Computed values

InGaZnO₄ (amorphous, quench rate = 3 K/ps), O vacancy (charge +1; the missing O was bonded to 2 In, 1 Ga and 1 Zn; nearest metals Ga at 1.6 Å, Zn at 2.0 Å, In at 2.1 Å, In at 2.5 Å and Zn at 3.3 Å); LAK on r2SCAN geometries (remark: not checked against measurements; a learned potential made the glass; this form is never the stable one in HSE06); standard deviation of the whole ESR pattern from In, Ga and H hyperfine splittings: 40.0 mT; standard deviation of the whole ESR pattern from In, Ga and H hyperfine splittings (without the nucleus that adds most): 23.2 mT; participation ratio of the spin (as a share of a cell of about 170 atoms): 0.070